Formula; Space group; Case; Theory; Remark; Result
Nb2PtSe6; C2/m; -; r2SCAN+D4; -; volume 22 A^3/atom
L-antimony(III) oxide fluoride; -; -; the Bethe-Salpeter equation (on r2SCAN's bands); -; "lowest singlet exciton binding energy from the Bethe–Salpeter equation 0.491 eV; energy of the first bright exciton relative to the lowest singlet exciton 34 meV; energy difference ΔE between the first non-dark singlet state and the lowest singlet state 34 meV; exciton singlet–triplet splitting 539.2 meV"
trigonal Ge2As2Se5; P-3m1; -; optB86b-vdW; -; "ρ_calc 5.59 g cm⁻³; decomposition energy ΔE_d (compound minus competing phases) 8 meV per atom"
monoclinic Li5InB4; P2/m; -; a calculation of the electrons' pair interaction (RPA screening on LDA's bands); -; Fermi-surface-averaged screened Coulomb interaction μ 0.26
tetragonal Sn9P8S; I4/mmm; -; DFT (PBEsol); -; total magnetic moment per atom 0.0 Bohr magnetons per atom
tetragonal Na7InS3; I4/mmm; wavelength: 633, thickness: 10; DFT (PBEsol); -; variation of reflectance R with polarisation at 633 nm 4 points
cubic Hg4Te3Se; P-43m; -; r2SCAN with spin-orbit coupling; -; signed inversion gap at the r2SCAN level (positive if normal, negative if inverted) -0.77 eV
trigonal Li5Tl2In7O2; P3m1; -; the learned potential PET-MAD, at its own relaxed structure and not DFT's; -; "volume after relaxation with a machine learning potential 19.25 A^3/atom; MLFF-predicted E_form after MLFF relaxation -0.720 eV per atom; energy relative to competing phases from a machine-learning potential at its own optimized geometries 84 meV per atom"
trigonal Ba2CuSe; P3m1; -; DFT (r2SCAN); -; "decomposition energy ΔE_d (compound minus competing phases) 56 meV per atom; Fermi-level density of states 0.33 per eV per atom"
hexagonal PdTl; P6/mmm; -; DFT (PBEsol); -; resistivity of a square wire of width 8 nm at room temperature 12.8 uOhm cm
rhombohedral ScZrMoTc3; R3m; -; DFT (r2SCAN); -; volume 17 A^3/atom
tetragonal Ag2BrCl; P4/mmm; -; hybrid DFT (HSE06); -; computed band gap 1.9 eV
orthorhombic Li4SiS4 (lithium orthothiosilicate); Pnma; -; DFT (r2SCAN); -; computed Kane energy parameter of the lowest vertical band-to-band transition 0.00 eV
hexagonal Zr2N2Se; P63/mmc; -; r2SCAN+rVV10; without LO-TO splitting; top zone-centre optical mode 647 cm^-1
orthorhombic Cd4PI5; Pmm2; -; r2SCAN+rVV10; -; "ρ_calc 5.03 g cm⁻³; decomposition energy ΔE_d (compound minus competing phases) 19 meV per atom; E_coh 2.17 eV per atom"
orthorhombic CaIrSi2; Cmcm; -; DFT (r2SCAN); -; E_f -0.8 eV per atom